Calculations on the reaction MoH* + H* → Mo* + H2* on Mo/Si-terminated tetragonal MoSi2(110) with r²SCAN+rVV10//rev-vdW-DF2 (remark: this method puts whole depositions too far uphill) yield a reaction energy for separately adsorbed reactants and products of 0.19 eV.
With RPBE//rev-vdW-DF2, we obtain for the reaction SiCl3N(C(CH3)(NCH3))(CH3)* → SiCl2N(C(CH3)(NCH3))(CH3)* + Cl* on Ni/Si-terminated NiSi(010) (axes b < a < c) (remark: may include a sideways shift of the top layer, which this method favours; the saddle is mainly another motion than the bond's breaking) an ETS relative to the gas-phase reactant of 0.97 eV.
With rev-vdW-DF2//r²SCAN+rVV10, we obtain for the etch step (*Ge)(*GeH)GeF2 → the surface without it + GeF2(g) (GeF2 leaving; once the site has reacted with 1 HF) on slab of Ge(110) whose top-layer atoms are each capped with one H (1.36 nm² cell) (remark: not checked against measurements) a ΔE_rxn to the adsorbed (pre-desorption) products of 0.43 eV.
With PBEsol, we obtain for P21/c HfO2 co-doped with 3.12% La on the cation sublattice and 1.56% H on the anion sublattice (stress-free, one quasi-random Hf31LaO63H cell) (remark: not checked against measurements) a theoretical energy gap (counting any defect levels) of 4.00 eV.
With r2SCAN, we obtain for a Ga vacancy near the interface of Si3N4 on the polar faces of Al0.25Ga0.75N (3.9 Å into the Al0.25Ga0.75N from interface 2, the N face, (000-1), of Al0.25Ga0.75N against Si3N4, at a site bonded to 4 N, Fermi level at the VBM of Al0.25Ga0.75N, against α-Ga) (remark: one site in one model; not checked against measurements) an E_form(q = +1) of 6.57 eV and an E_form(q = 0) of 7.18 eV.
Calculations on the band of the wag of BH2 bonded to two Si (mixed with the antisymmetric Si-B stretch of BH2 bonded to two Si; one mode per cell) at the reacting site after the step BH3(g) + H* → BH2* + H2(g) (at a surface Si atom) on H-terminated Si(001)-(2×1) (2.4 nm² cell) with r²SCAN+rVV10 (remark: other bonds also changed, which the equation doesn't show; the product may have lower forms) yield a harmonic normal-mode frequency of 771 1/cm and a harmonic wavenumber after deuteration (H → D) of 676 1/cm.
Calculations on aqueous Si-O scission with HF2⁻ as the etching species (SiF3-OSi(OH)3 cluster for SiO2) (4 further explicit waters, etchant at 1 mol/L, associative path) with r²SCAN-D4/SMD//B3LYP-D4 (remark: this method missed its lab check; in ωB97M-V/SMD it lies below a neighboring minimum, so is no barrier from that side) yield a relative Gibbs energy of TS1 (Si-F bond forming and H transfer, 25 °C, separated reactants taken as zero) of -1.7 kJ/mol and a Gibbs energy ΔG of transition state 3 (hydrogen transfer step) with respect to infinitely separated reactants at 25 °C of -51.5 kJ/mol.
With PBEsol, we obtain for ruthenium dioxide (RuO2) (P4_2/mnm) (rutile-type structure, in shear on (010) along [001], other stresses relaxed) (remark: past the first instability in r2SCAN) a true (Cauchy) shear stress when sheared by 26.1% of 28.0 GPa.
Calculations on a Zn atom (bonded to 4 O; 3.66 Å from the defect) at an O vacancy (charge 0; the missing O was bonded to 1 Ga and 3 Zn; nearest metals Ga at 1.5 Å, Zn at 1.6 Å, Zn at 2.7 Å, Zn at 2.8 Å and Zn at 3.1 Å) in a-GaZnO (Ga:Zn = 1:5) with r2SCAN (remark: such values missed their lab check; a learned potential made the glass) yield a ⁶⁷Zn quadrupole coupling constant (C_Q) of 17.4 MHz and an EFG tensor asymmetry of 0.52.
With RPBE, we obtain for Ti substituting for Ru at the Σ7 (321)[-111] symmetric tilt grain boundary in CsCl-type RuAl (1.0 solute atoms per nm²) (remark: not checked against measurements) a segregation energy relative to the equivalent site in bulk RuAl (negative if bound), most stable site of -0.60 eV.
Calculations on the gas-phase protolysis Zr(NH2)3Cl + NH3 → Zr(NH2)4 + HCl with collision-limit rate theory on PW6B95-D3(BJ)//ωB97X-D3(BJ) (remark: the same calculation in ωB97M-V missed its lab check on rates; no saddle was found, and the real rate may be far lower) yield an upper limit to log₁₀ k at 100 °C (high-pressure limit, k in cm³ molecule⁻¹ s⁻¹) of -25.4, an upper limit to log₁₀ k at 200 °C (high-pressure limit, k in cm³ molecule⁻¹ s⁻¹) of -21.9, an upper limit to log₁₀ k at 300 °C (high-pressure limit, k in cm³ molecule⁻¹ s⁻¹) of -19.6 and an upper limit to log₁₀ k at 400 °C (high-pressure limit, k in cm³ molecule⁻¹ s⁻¹) of -17.9.
Calculations on the reaction O-H* + (O)2AlEt* → (O)3Al* + C2H6 (later ligand exchange; following O-H* + AlEt3 → O-AlEt2* + C2H6 and then O-H* + O-AlEt2* → (O)2AlEt* + C2H6; the grafted Al is bonded to two O and one OH of the surface) on hydroxylated α-Al2O3(0001) surface (15.3 bridging OH nm⁻²) (1.37 nm² cell) with ωB97M-V//r²SCAN+rVV10 (remark: not checked against measurements) yield a reaction energy including product desorption of -0.01 eV, a reaction energy with products still adsorbed of -0.27 eV and a desorption energy E_des (gaseous product) of 0.26 eV.
Calculations on Zn on Ga's site next to a vacancy of O in InGaZnO4 (P2/m) (Ga and Zn ordered in rows, charge 0, spin 1/2, on the O site with 2 Ga and 2 Zn at a mean 1.99 Å, about Cs symmetry, nucleus: In with 6 O at 2.15 to 2.23 Å, 3.56 Å from the atom with the most spin, mean of 2 alike) with r²SCAN on HSE06 geometries (remark: this charge is never the stable one; the isotropic part lacks core polarization) yield a ¹¹⁵In isotropic hyperfine constant of 75.6 MHz and a ¹¹⁵In dipolar hyperfine coupling T (A∥ = A_iso + 2T) of 1.17 MHz.
Calculations on Si3H8* → SiH3SiH2SiH2* + H* on Co/Si-terminated CoSi(100) with 3.4 preadsorbed CO per nm² (1.17 nm² cell) with harmonic transition-state theory on RPBE//rev-vdW-DF2 (remark: an adsorbate has partly split) yield a log₁₀(k_−1/s⁻¹), reverse step, per site with θ = 1 for each reacting adsorbate, T = 300 °C of 8.5.
With r2SCAN, we obtain for a Ga atom (neighbours O at 1.84, 1.86, 1.90 and 1.93 Å; nearest metal Ga at 2.84 Å; 2.55 Å from the defect) at an O vacancy (charge +2; the missing O was bonded to 3 Ga; nearest metals Ga at 2.3 Å, Ga at 2.3 Å, Ga at 2.5 Å, Ga at 3.1 Å and Ga at 3.1 Å) in amorphous Ga2O3 (a-Ga2O3) (remark: such values missed their lab check; a learned potential made the glass) a NQCC C_Q for Ga-71 of 28.6 MHz and an EFG tensor asymmetry of 0.49.
Calculations on a Si dangling bond back-bonded to three Si atoms near the HfSiO4/Si(001) interface (0.6 Å into the Si from interface 1, the upper (001) face of Si against HfSiO4, total charge 0, reaction: Si-H + HCl → Si-Cl + H2) with HISS (remark: one path at one site in one model; not checked against measurements) yield a forward activation energy of 0.52 eV, a reverse activation energy of 1.26 eV and a reaction energy of -0.75 eV.